dissociation of an isolated PH2(NiPr2) molecule into PH(NiPr2) and H⁻ upon capture of a free electron by CCSD(T)//ωB97X-D3(BJ) (remark: not checked against measurements) => 0 K thermochemical limit for the reaction 2.35 eV
gas-phase dissociative electron attachment e⁻ + Ti(OMe)4(AsH3) → Ti(OMe)3(AsH3) + OCH3⁻ by PBE0-D3(BJ)//ωB97X-D3(BJ) (remark: not checked against measurements) => 0 K thermochemical limit for the reaction 2.54 eV